Calculated properties

Calculations on Sc2Zn3In3 (Pm) with r2SCAN yield an imaginary dielectric function ε2 (interband only) at 0.5 eV of 49, an imaginary dielectric function ε2 (interband only) at 0.75 eV of 42, an imaginary dielectric function ε2 (interband only) at 1 eV of 36, an imaginary dielectric function ε2 (interband only) at 1.25 eV of 36, an imaginary dielectric function ε2 (interband only) at 1.5 eV of 31 and an imaginary dielectric function ε2 (interband only) at 2 eV of 24.
Calculations on Ti4CSb2P (P-3m1) with r2SCAN yield an imaginary dielectric function ε2 (interband only) at 3 eV of 16 and an imaginary dielectric function ε2 (interband only) at 5 eV of 11.
With r2SCAN, we obtain for V4MoCr3 (Pmmm) an imaginary dielectric function ε2 (interband only) at 0.5 eV of 69, an imaginary dielectric function ε2 (interband only) at 0.75 eV of 41, an imaginary dielectric function ε2 (interband only) at 1 eV of 27, an imaginary dielectric function ε2 (interband only) at 1.25 eV of 17, an imaginary dielectric function ε2 (interband only) at 1.5 eV of 18 and an imaginary dielectric function ε2 (interband only) at 2 eV of 29.
With r2SCAN, we obtain for La8RuAu2 (C2/m) an imaginary dielectric function ε2 (interband only) at 0.5 eV of 91, an imaginary dielectric function ε2 (interband only) at 0.75 eV of 61, an imaginary dielectric function ε2 (interband only) at 1 eV of 50, an imaginary dielectric function ε2 (interband only) at 1.25 eV of 38, an imaginary dielectric function ε2 (interband only) at 1.5 eV of 29 and an imaginary dielectric function ε2 (interband only) at 2 eV of 20.
Calculations on Sr2InBi5 (I4/mmm) with r2SCAN+rVV10 yield an imaginary dielectric function ε2 (interband only) at 3 eV of 7.2 and an imaginary dielectric function ε2 (interband only) at 5 eV of 5.3.
With r2SCAN, we obtain for B6C (R-3m) an imaginary dielectric function ε2 (interband only) at 3 eV of 10 and an imaginary dielectric function ε2 (interband only) at 5 eV of 2.0.
Calculations on BaRh2BiSb (P21/m) with r2SCAN yield an imaginary dielectric function ε2 (interband only) at 3 eV of 7.0 and an imaginary dielectric function ε2 (interband only) at 5 eV of 8.3.
With r2SCAN, we obtain for Ca3NiP4 (Immm) an imaginary dielectric function ε2 (interband only) at 0.5 eV of 9.6, an imaginary dielectric function ε2 (interband only) at 0.75 eV of 5.0, an imaginary dielectric function ε2 (interband only) at 1 eV of 3.3, an imaginary dielectric function ε2 (interband only) at 1.25 eV of 2.5, an imaginary dielectric function ε2 (interband only) at 1.5 eV of 7.1 and an imaginary dielectric function ε2 (interband only) at 2 eV of 5.9.